According to the study of a defect (r2SCAN, against HSE06's band edges), the Cu interstitial (Cu<sub>i</sub>) in Tm<sub>2</sub>SiO<sub>5</sub> (space group P-1) has a defect formation energy E<sub>f</sub> (E<sub>F</sub> at midgap, most favorable chemical potentials) of 2.39 eV and a formation energy of interstitial Cu at mid-gap, referenced to elemental Cu of 2.39 eV.